DFT results

When Ca<sub>3</sub>PtAl<sub>8</sub>O<sub>16</sub> in Cm is calculated with HSE06, the calculated band gap is 3.56 eV.
When the (001) surface plane of Ruddlesden-Popper Ba<sub>2</sub>ZrO<sub>4</sub> is calculated with r²SCAN+rVV10, the EA (semi-local DFT) is 0.40 eV and the IE (semilocal DFT) is 4.01 eV.
We ran r2SCAN on YSc<sub>3</sub>O<sub>6</sub> in Ia-3 and found that its mass per unit volume is 4.21 g/cc, its E<sub>compound</sub> − E<sub>competing</sub> phases is 32 meV/atom and its atomization energy per atom is 7.14 eV/atom.
We ran r2SCAN on the (0001) surface plane of LiPd<sub>6</sub>Pb in P6<sub>3</sub>/mmc and found that its E<sub>surf</sub> is 1.14 J/m2.
When the (100) surface plane of Li<sub>5</sub>GeAs<sub>3</sub> in C2/c is calculated with the study of adsorption in HSE06+D4 (starting from r²SCAN's structures) (remark: at this coverage), the H* adsorption energy ΔE<sub>ads</sub> (hybrid DFT, HSE06+D4) is -0.01 eV and the ΔE_H* − ΔE_S* at the HSE06-D4 level is 0.58 eV.
When the (104) surface plane of Fe<sub>4</sub>Al<sub>3</sub>Ge in P4/mmm is calculated with r2SCAN, the workfunction is 4.53 eV.
We ran r2SCAN on SrNi<sub>4</sub>Zn<sub>8</sub> in I4/mmm and found that its magnetic moment per atom is 0.00 μB/atom.
We ran r2SCAN on W<sub>2</sub>Mn<sub>3</sub>Si in P6<sub>3</sub>/mmc and found that its shear modulus of elasticity is 158 GPa and its modulus of elasticity is 391 GPa.